First-principles data

Within hybrid DFT (HSE06), rhombohedral Ga3N2P (R32) is found to have an effective mass of electrons of 0.26 m₀.
scheelite ZrGeO4 (-1% biaxial strain in the (001) plane) was studied in DFT (r2SCAN), where its lattice strain perpendicular to the (001) planes equals 0.899 %.
Within DFT (r2SCAN), tetragonal FeN (I4/mmm) is found to have a density of electronic states g(E) within roughly 0.4 eV on either side of the Fermi level of 0.769 states/eV per atom, a Voigt–Reuss–Hill shear modulus of 76.67 GPa, a Young's modulus E in the Hill approximation of 203.5 GPa, a maximum spin magnetic moment on a single atom of 3.265 μB, a ν (Hill average) of 0.328 and an aggregate compressional wave velocity VP of 6.784 km/s.
Within hybrid DFT (HSE06), monoclinic Sn4MgSr3Ba4 (Pm) is found to have a calculated bandgap of 0.46 eV.
Within DFT (r2SCAN), trigonal In4NPSb2 (P3m1) is found to have a formation enthalpy of 0.02 eV atom⁻¹.
rhombohedral Sb4S3 (R-3m) was studied in rev-vdW-DF2, where its volume per atom equals 26.1 Å³ per atom.
TaRh (P4/nmm) was studied in BLYP (remark: doubtful), where its mean Fermi velocity ⟨vF⟩ equals 3.591 10⁵ m/s.
tetragonal V2Sb (I4/mmm) was studied in PET-OMat-S (machine-learned potential), where its formation enthalpy equals -0.04 eV atom⁻¹.
Within OFR2, Ba2SnSb2 (Immm) (on the lattice of Ba2SnBi2) is found to have a density of electronic states g(E) within roughly 0.2 eV on either side of the Fermi level of 0.416 states/eV per atom.
Within MACE-MPA-0 (machine-learned potential), tetragonal InAlCuAgS4 (I-4) is found to have an elastic tensor component C44 of 28.36 GPa, a ν (Hill average) of 0.353, an aggregate compressional wave velocity VP of 4.647 km/s, a S-wave velocity of the polycrystalline material of 2.213 km/s and a ΘD (elastic) of 265.3 K.
Within DFT (LDA), trigonal SiC (P3m1) (-2% uniaxial strain along [1-100]) is found to have an effective mass of electrons of 0.36 m₀. Experimentally, unstrained SiC (phase not stated) has an electron mass of 0.6 m_e.
CoNiSi2 (P21) (+2.4% biaxial strain in the (010) plane) was studied in DFT-PBEsol (remark: doubtful: the average over energy may be far from the value at the Fermi level itself, and can even change the other way), where its density of electronic states g(E) within roughly 0.2 eV on either side of the Fermi level equals 0.410 states/eV per atom.